Computed values

Within LDA, polar orthorhombic (Pca21) HfO2 with S on 3.12% of the anion sites (mechanically free Hf32O62S2 cell, single-domain switching by way of Pbcm, oxygen traversing the cation layers) (remark: not checked against measurements) is found to have an energy barrier to polarisation reversal, ΔEb of 119.7 meV per formula unit, an energy of the switched state relative to the initial state, with the dopant sites unchanged of 0.1 meV per formula unit and a Ps = ΔP/2 along the c axis of 60.6 μC/cm².

AlN (wurtzite), Mg content 16.7% and Si content 16.7% of cation sites (film orientation (0001), biaxial strain +2%, one Al32Mg8Si8N48 SQS, switching path: uniform, via layered hexagonal) was studied in PBEsol (remark: not checked against measurements), where its energy barrier to polarisation reversal, ΔEb equals 263.4 meV per formula unit, its energy of the switched state relative to the initial state, with the dopant sites unchanged equals 0.9 meV per formula unit and its Ps = ΔP/2 along the c axis equals 123.6 μC/cm².

Within r2SCAN, the polar Pca2₁ phase of ZrO2 with 6.25 cat.% La and compensating vacancies on 1.56% of O sites ((111) film, -2% biaxial strain, one Zr30La2O63 SQS, lowest-barrier unconstrained switching path found, 32 f.u.) (remark: not checked against measurements) is found to have an energy barrier to polarisation reversal, ΔEb of 29.4 meV per formula unit.

Within r2SCAN+rVV10, the polar Pca2₁ phase of HfO2 with 6.25 cat.% Sc and 6.25 cat.% V (σ = 0, one Hf28Sc2V2O64 SQS supercell, coherent polarization reversal with polar/spacer layer exchange) (remark: not checked against measurements; another path to the same state is lower) is found to have an energy barrier to polarisation reversal, ΔEb of 47.6 meV per formula unit.

wurtzite GaN with Mg on 4.17% of the cation sites and Ta on 2.08% of the cation sites (stress-free, one quasi-random Ga45Mg2TaN48 cell, lowest unconstrained path found for polarization reversal in 48 formula units) was studied in r2SCAN+rVV10 (remark: not checked against measurements), where its energy barrier to polarisation reversal, ΔEb equals 114.6 meV per formula unit.

the polar Pca2₁ phase of ZrO2 with 6.25 cat.% Mg and 6.25 cat.% W (fully relaxed, one Zr28Mg2W2O64 SQS, lowest unconstrained polarization switching pathway found for 32 f.u.) was studied in r2SCAN+rVV10 (remark: not checked against measurements), where its energy barrier to polarisation reversal, ΔEb equals 19.7 meV per formula unit.

wurtzite AlN with Mg on 16.7% of the cation sites and Hf on 16.7% of the cation sites ((0001) film at 0% biaxial strain, one quasi-random Al32Mg8Hf8N48 cell, uniform polarization reversal through the layered hexagonal structure) was studied in LDA (remark: not checked against measurements), where its energy barrier to polarisation reversal, ΔEb equals 221.1 meV per formula unit, its energy of the switched state relative to the initial state, with the dopant sites unchanged equals -6.7 meV per formula unit and its Ps = ΔP/2 along the c axis equals 116.4 μC/cm².

the polar Pca2₁ phase of HfO2 with 6.25 cat.% Ho and compensating vacancies on 1.56% of O sites (σ = 0, one Hf30Ho2O63 SQS supercell, coherent polarization reversal with polar/spacer layer exchange) was studied in PBEsol (remark: not checked against measurements; another path to the same state is lower), where its energy barrier to polarisation reversal, ΔEb equals 93.1 meV per formula unit.

Within HSE06 on r2SCAN+rVV10 geometries, the polar Pca2₁ phase of Hf0.25Zr0.75O2 with 12.5 cat.% Ga and compensating vacancies on 3.12% of O sites (stress-free, single Zr21Hf7Ga4O62 special quasirandom structure, collective polarization reversal through the Pbcm intermediate with oxygen crossing the cation planes) (remark: not checked against measurements; the polar phase is strongly distorted; includes an atom's hop to another site) is found to have an energy barrier to polarisation reversal, ΔEb of 169.9 meV per formula unit.

ferroelectric Pca21-phase HfO2 with uncompensated V_O (3.12% of O sites) (film normal (111), +2% biaxial strain, Hf32O62 supercell, collective polarization reversal by polar-spacer layer role swap) was studied in PBEsol (remark: not checked against measurements; another path to the same state is lower), where its energy barrier to polarisation reversal, ΔEb equals 79.9 meV per formula unit.

the polar Pca2₁ phase of ZrO2 with 6.25 cat.% Y and 3.12 cat.% W (stress-free, single Zr29Y2WO64 special quasirandom structure, collective polarization reversal through the Pbcm intermediate with oxygen crossing the cation planes) was studied in LDA (remark: not checked against measurements), where its energy barrier to polarisation reversal, ΔEb equals 130.7 meV per formula unit, its energy of the switched state relative to the initial state, with the dopant sites unchanged equals 0.3 meV per formula unit and its Ps = ΔP/2 along the c axis equals 66.4 μC/cm².

wurtzite ZnO with Na on 25% of the cation sites and In on 25% of the cation sites (stress-free, one quasi-random Zn24Na12In12O48 cell, uniform polarization reversal through the layered hexagonal structure) was studied in LDA (remark: not checked against measurements), where its energy barrier to polarisation reversal, ΔEb equals 18.8 meV per formula unit and its energy of the switched state relative to the initial state, with the dopant sites unchanged equals -4.7 meV per formula unit.

Within PBEsol, Pca2_1 HfO2:Sr with 3.12% Sr on the cation sublattice and 1.56% compensating plus 1.56% uncompensated V_O on the O sublattice (fully relaxed, one Hf31SrO62 SQS, lowest unconstrained polarization switching pathway found for 32 f.u.) (remark: not checked against measurements; may be too high; a path that begins at a vacancy wasn't tried) is found to have an energy barrier to polarisation reversal, ΔEb of 53.6 meV per formula unit.

AlN (wurtzite), In content 16.7% and Gd content 16.7% of cation sites (no applied stress, one quasirandom Al32In8Gd8N48 supercell, single-domain homogeneous reversal by way of the h-BN-type structure) was studied in LDA (remark: not checked against measurements), where its energy barrier to polarisation reversal, ΔEb equals 247.4 meV per formula unit, its energy of the switched state relative to the initial state, with the dopant sites unchanged equals 0.0 meV per formula unit and its Ps = ΔP/2 along the c axis equals 119.0 μC/cm².

cation-deficient wurtzite ZnO with 4.17% of cation sites vacant to compensate Hf on 4.17% of cation sites (fully relaxed, one Zn44Hf2O48 SQS, lowest unconstrained polarization switching pathway found for 48 f.u.) was studied in r2SCAN+rVV10 (remark: not checked against measurements), where its energy barrier to polarisation reversal, ΔEb equals 65.6 meV per formula unit.

the polar o-phase of Hf0.5Zr0.5O2 (Pca2₁) ((011) film, -1% biaxial strain, one Hf16Zr16O64 SQS, lowest-barrier unconstrained switching path found, 32 f.u.) was studied in HSE06 on r2SCAN+rVV10 geometries (remark: not checked against measurements), where its energy barrier to polarisation reversal, ΔEb equals 35.5 meV per formula unit.

wurtzite Al0.75Sc0.25N with O on 6.25% of the anion sites and compensating vacancies on 2.08% of the cation sites ((0001) film at -2% biaxial strain, one quasi-random Al35Sc12N45O3 cell, uniform polarization reversal through the layered hexagonal structure) was studied in PBEsol (remark: not checked against measurements), where its energy barrier to polarisation reversal, ΔEb equals 382.4 meV per formula unit and its energy of the switched state relative to the initial state, with the dopant sites unchanged equals 9.3 meV per formula unit.

ferroelectric Pca21-phase Hf0.5Zr0.5O2 with uncompensated V_O (3.12% of O sites) (Hf16Zr16O62 SQS (one configuration), (111) film strained biaxially by +2%, collective polarization reversal, o-t-o path) was studied in PBEsol (remark: not checked against measurements; the tetragonal structure is distorted), where its energy barrier to polarisation reversal, ΔEb equals 53.0 meV per formula unit, its energy of the switched state relative to the initial state, with the dopant sites unchanged equals -3.3 meV per formula unit and its Ps = ΔP/2 along the c axis equals 51.2 μC/cm².

polar orthorhombic (Pca21) HfO2 with Ti on 12.5% of the cation sites ((111) film at 0% biaxial strain, one quasi-random Hf28Ti4O64 cell, lowest unconstrained path found for polarization reversal in 32 formula units) was studied in LDA (remark: not checked against measurements; the saddle is unconfirmed), where its energy barrier to polarisation reversal, ΔEb equals 49.7 meV per formula unit.

the polar Pca2₁ phase of Hf0.75Zr0.25O2 with 6.25 cat.% La and compensating vacancies on 1.56% of O sites (stress-free, single Hf23Zr7La2O63 special quasirandom structure, collective polarization reversal through the Pbcm intermediate with oxygen crossing the cation planes) was studied in LDA (remark: not checked against measurements), where its energy barrier to polarisation reversal, ΔEb equals 143.1 meV per formula unit, its energy of the switched state relative to the initial state, with the dopant sites unchanged equals 4.0 meV per formula unit and its Ps = ΔP/2 along the c axis equals 65.7 μC/cm².

Within HSE06 on r2SCAN+rVV10 geometries, wurtzite AlN with Mg on 16.7% of the cation sites and Sn on 16.7% of the cation sites (stress-free, one quasi-random Al32Mg8Sn8N48 cell, uniform polarization reversal through the layered hexagonal structure) (remark: not checked against measurements) is found to have an energy barrier to polarisation reversal, ΔEb of 224.2 meV per formula unit.

the polar Pca2₁ phase of ZrO2 with 3.12 cat.% Sr and 6.25 cat.% Ta (σ = 0, one Zr29Ta2SrO64 SQS supercell, coherent polarization reversal with polar/spacer layer exchange) was studied in HSE06 on r2SCAN+rVV10 geometries (remark: not checked against measurements), where its energy barrier to polarisation reversal, ΔEb equals 36.2 meV per formula unit.

Pca2₁ ZrO2 with 3.12% V on cation sites and 1.56% N on anion sites (zero stress, single Zr31VO63N SQS, homogeneous polarization switching via the tetragonal phase) was studied in HSE06 on r2SCAN+rVV10 geometries (remark: not checked against measurements), where its energy barrier to polarisation reversal, ΔEb equals 39.5 meV per formula unit.

Within LDA, the polar o-phase of ZrO2 (Pca2₁) ((011) film at -2% in-plane biaxial strain, single-domain switching, polar and nonpolar (spacer) layers trading places) (remark: not checked against measurements) is found to have an energy barrier to polarisation reversal, ΔEb of 30.4 meV per formula unit and a Ps = ΔP/2 along the c axis of 59.8 μC/cm².

the polar Pca2₁ phase of ZrO2 with 12.5 cat.% Sc and 6.25 cat.% Mo (stress-free, single Zr26Sc4Mo2O64 special quasirandom structure, collective polarization reversal through the Pbcm intermediate with oxygen crossing the cation planes) was studied in r2SCAN+rVV10 (remark: not checked against measurements), where its energy barrier to polarisation reversal, ΔEb equals 141.6 meV per formula unit, its energy of the switched state relative to the initial state, with the dopant sites unchanged equals 0.2 meV per formula unit and its Ps = ΔP/2 along the c axis equals 71.3 μC/cm².

GaN (wurtzite), Zn content 8.33% and Ge content 8.33% of cation sites (fully relaxed, one Ga40Zn4Ge4N48 SQS, lowest unconstrained polarization switching pathway found for 48 f.u.) was studied in LDA (remark: not checked against measurements), where its energy barrier to polarisation reversal, ΔEb equals 114.4 meV per formula unit.

Within LDA, the polar Pca2₁ phase of ZrO2 with 6.25 cat.% Al and 3.12 cat.% W (zero stress, single Zr29Al2WO64 SQS, homogeneous polarization switching via the tetragonal phase) (remark: not checked against measurements; the tetragonal structure is distorted) is found to have an energy barrier to polarisation reversal, ΔEb of 26.0 meV per formula unit, an energy of the switched state relative to the initial state, with the dopant sites unchanged of 9.6 meV per formula unit and a Ps = ΔP/2 along the c axis of 51.2 μC/cm².

Within LDA, polar orthorhombic (Pca21) Hf0.5Zr0.5O2 with Sc on 3.12% of the cation sites and P on 3.12% of the cation sites (stress-free, one quasi-random Hf15Zr15ScPO64 cell, uniform polarization reversal with oxygen crossing the cation planes, through Pbcm) (remark: not checked against measurements) is found to have an energy barrier to polarisation reversal, ΔEb of 150.2 meV per formula unit, an energy of the switched state relative to the initial state, with the dopant sites unchanged of 2.4 meV per formula unit and a Ps = ΔP/2 along the c axis of 73.5 μC/cm².

wurtzite AlN with 2.08% Si on the cation sublattice and 2.08% C on the anion sublattice (fully relaxed, one Al47SiCN47 SQS, lowest unconstrained polarization switching pathway found for 48 f.u.) was studied in r2SCAN (remark: not checked against measurements), where its energy barrier to polarisation reversal, ΔEb equals 86.4 meV per formula unit.

Within LDA, the polar Pca2₁ phase of HfO2 with 6.25 cat.% In and compensating vacancies on 1.56% of O sites ((001) film, 0% biaxial strain, Hf30In2O63 SQS cell, homogeneous polarization switching via Pbcm with O crossing the cation planes) (remark: not checked against measurements) is found to have an energy barrier to polarisation reversal, ΔEb of 177.7 meV per formula unit, an energy of the switched state relative to the initial state, with the dopant sites unchanged of 12.4 meV per formula unit and a Ps = ΔP/2 along the c axis of 67.8 μC/cm².

the polar Pca2₁ phase of ZrO2 with 6.25 cat.% Sr and 6.25 cat.% W (fully relaxed, one Zr28Sr2W2O64 SQS, lowest unconstrained polarization switching pathway found for 32 f.u.) was studied in LDA (remark: not checked against measurements; its saddle is one of uniform reversal), where its energy barrier to polarisation reversal, ΔEb equals 10.5 meV per formula unit.

the polar Pca2₁ phase of Hf0.25Zr0.75O2 with 3.12 cat.% Mg and compensating vacancies on 1.56% of O sites (fully relaxed, one Zr24Hf7MgO63 SQS, lowest unconstrained polarization switching pathway found for 32 f.u.) was studied in LDA (remark: not checked against measurements; its saddle is one of uniform reversal), where its energy barrier to polarisation reversal, ΔEb equals 27.4 meV per formula unit.